CH3CHCH2* dissociation to CH2CHCH2* and H* on the Co/Si-terminated CoSi(100) surface with 15.4 preadsorbed Si atoms per nm², 1.17 nm² cell | optB88-vdW//rev-vdW-DF2 (remark: the same calculation in rev-vdW-DF2 missed its lab check on clean surfaces' barriers; the surface itself rearranges; the barrier may be too high, as the path starts above the reactants' lowest state; the layer rearranges into a higher form than its reference, and a lower one may exist) | activation energy (Ea) relative to the adsorbed reactant state 1.75 eV